Simulation summary

## the gas-phase dissociative electron attachment e⁻ + Ti(SiCl3)Cl3 → Ti(SiCl3)Cl2 + Cl⁻
ωB97M-V//ωB97X-D3(BJ) results
remark: not checked against measurements
thermodynamic energy threshold E_thr at 0 K: -0.01 eV

## ThSi2-type BaGe2, relaxed using the r2SCAN functional
DFT-r2SCAN results
ρλ along the a axis at constant λ: 28.2 ×10⁻¹⁶ Ω m²
ρλ along the c axis at constant λ: 44.3 ×10⁻¹⁶ Ω m²
constant-mean-free-path ρλ (harmonic mean over the three principal axes): 32.1 ×10⁻¹⁶ Ω m²

## amorphous In-Ga-Zn oxide (In:Ga:Zn = 1:2:1), O atom (bonded to 2 Ga and 1 Zn; 2.74 Å from the defect) at an O vacancy (charge +2; the missing O was bonded to 2 In and 1 Ga; nearest metals Ga at 2.0 Å, In at 2.0 Å, In at 2.9 Å, In at 3.4 Å and Ga at 3.5 Å)
HSE06 on r2SCAN geometries results
remark: such values missed their lab check; a learned potential made the glass; includes a lasting rearrangement of the glass
¹⁷O QCC (C_Q): 4.80 MHz

## bare Ta(110) surface, ordered monolayer of the thiol C8H18S (R-SH → RS* + ½ H2, R = octyl), 3.72 molecules/nm², 2 per cell
BEEF-vdW on rev-vdW-DF2 geometries results
remark: not checked against measurements
SAM formation energy per molecule vs the unfunctionalized surface and gas-phase precursor (negative if exothermic): -3.02 eV
surface work function prior to functionalisation: 5.01 eV